CsSm2CuSe4 (space group Cmcm); PBE; ΔHf -1.50 eV per atom
hexagonal GdCl3; r2SCAN; volumetric mass density 4.46 g/cm^3; cohesion energy 4.58 eV per atom [experiment: density 4.52 g/cm³ (hexagonal, 273 K)]